reaction cyclo[C(C(C)(CH2))CH(O)CC(C)CHCH]* → CH2C(C)CCHCHC(C)CCHO* on Ru(0001)
functional: optB88-vdW//rev-vdW-DF2
remark: not checked against measurements
reaction energy (each species adsorbed separately): -0.50 eV

dissociation of adsorbed MoOBr into adsorbed MoO and Br on Mo(110)
functional: rev-vdW-DF2
remark: this method puts whole depositions too far uphill
reaction energy (each species adsorbed separately): 0.12 eV